Calculations on N on O's site in amorphous InGaZnO4 of low density (5.24 g/cm³) (at an O site originally bonded to Ga at 1.82 Å, Ga at 1.89 Å, Zn at 2.03 Å) with HSE06 (relaxed in HSE06) (remark: a learned potential made the glass; not checked against measurements, and a related check on crystals missed; one site in one model) yield a (+/0) defect level below the bottom of the conduction band of 1.53 eV, a (0/−) defect level below the bottom of the conduction band of 0.88 eV, a (+/−) defect level above the top of the valence band of 1.19 eV, a (+/0) defect level above the top of the valence band of 0.86 eV and a (0/−) defect level above the top of the valence band of 1.51 eV.